First-principles data

The (Pt_Si + Hᵢ) complex in Si-I (charge 0, spin 1/2, about Cs symmetry, nucleus: Si with 3 Si at 2.33 to 2.38 Å, 1 H at 2.35 Å and 1 Pt at 2.37 Å, 2.37 Å from the atom with the most spin, mean of 2 alike) was studied in PBEsol on HSE06 geometries, where its net spin on the atom (in its Voronoi cell) equals 0.124 electrons. The In_Hf defect in monoclinic HfO₂ (charge +1, spin 1, about C1 symmetry, nucleus: Hf with 7 O at 2.07 to 2.19 Å, 3.7 Å from the atom with the most spin) was studied in DD-PBE0 on HSE06 geometries (remark: a lower, rearranged state exists), where its net spin on the atom (in its Voronoi cell) equals -0.017 electrons.